Simulation summary

decomposition of surface-bound CH<sub>2</sub>CHCH<sub>2</sub> to surface-bound CH<sub>2</sub>CCH<sub>2</sub> and hydrogen adatom on Ru(0001) by harmonic transition-state theory on rev-vdW-DF2 (remark: this method missed its lab check on barriers) -> log₁₀ of the forward rate constant k<sub>f</sub> (s⁻¹) at 200 °C 9.6, log₁₀ of the forward rate constant k<sub>f</sub> (s⁻¹) at 300 °C 10.3, log₁₀ of the forward rate constant k<sub>f</sub> (s⁻¹) at 400 °C 10.7, log10 of the reverse rate coefficient in s⁻¹ per surface site at 300 °C, for unit coverages of the reacting species 8.4
H transfer to the surface (SiHCl<sub>3</sub>* → SiCl<sub>3</sub>* + H*) on the Si-terminated C54-TiSi<sub>2</sub>(111) slab with a preadsorbed Si adlayer of 8.8 atoms nm⁻², surface cell area 1.36 nm² by harmonic transition-state theory on rev-vdW-DF2 (remark: this method missed its lab check on clean surfaces' barriers) -> log₁₀ of the forward rate constant k<sub>f</sub> (s⁻¹) at 200 °C 3.4, log₁₀ of the forward rate constant k<sub>f</sub> (s⁻¹) at 300 °C 4.9, log₁₀ of the forward rate constant k<sub>f</sub> (s⁻¹) at 400 °C 5.9, log10 of the reverse rate coefficient in s⁻¹ per surface site at 300 °C, for unit coverages of the reacting species 0.1, log10 of the fraction of gas-phase collisions with the surface that lead to reaction at 300 °C -8.1
reaction AlH(CH<sub>3</sub>)<sub>2</sub>* + RhF<sub>6</sub>* → AlH(CH<sub>3</sub>)<sub>2</sub>F* + RhF<sub>5</sub>* on the Al/Rh-terminated RhAl(110) surface by harmonic transition-state theory on rev-vdW-DF2 (remark: this method missed its lab check on barriers; a bond is so stretched that an adsorbate may be little more than its pieces; only an estimate, as no saddle converged) -> log₁₀(k<sub>1</sub>/s⁻¹), forward step, per site with θ = 1 for each adsorbed reactant, T = 200 °C 10.5, log₁₀(k<sub>1</sub>/s⁻¹), forward step, per site with θ = 1 for each adsorbed reactant, T = 300 °C 10.7, log₁₀(k<sub>1</sub>/s⁻¹), forward step, per site with θ = 1 for each adsorbed reactant, T = 400 °C 10.8
reaction SiBr3* → SiBr2* + Br* on Si-terminated ZrSi2(021) (axes c < a < b) by harmonic transition-state theory on optB88-vdW//rev-vdW-DF2 (remark: the same calculation in rev-vdW-DF2 missed its lab check on barriers; no saddle was found on the path) -> log₁₀ of the forward rate constant k<sub>f</sub> (s⁻¹) at 200 °C 10.1, log₁₀ of the forward rate constant k<sub>f</sub> (s⁻¹) at 300 °C 10.8, log₁₀ of the forward rate constant k<sub>f</sub> (s⁻¹) at 400 °C 11.2, log10 of the reverse rate coefficient in s⁻¹ per surface site at 300 °C, for unit coverages of the reacting species 4.3